Calculated properties

When a complex of a P-on-Si substitution and the Si vacancy in α-quartz silica (P3$_2$21, No. 154) (charge -3, C1 symmetry, local vibrational mode: the highest of 2 found about its light atoms, mainly a stretch of O-P) is calculated with r²SCAN (remark: its lab check passed, but had no case like this; further local modes may be missing), the harmonic wavenumber is 1346 cm^-1 and the harmonic wavenumber after ¹⁶O → ¹⁸O isotopic substitution of one oxygen atom 1.45 Å from the defect's phosphorus is 1307 cm^-1.